First-principles data

Compound	Space group	Method	Remark	ΔH_mix relative to Cs2TaBr4I2 (I4/mmm) and K2TaBr4I2 (I4/mmm) [meV/atom]
Br4CsI2KTa	I-4m2	PET-MAD-S 1.6 (machine-learned potential)	doubtful: the cell and its end members may not have kept one structure	3.560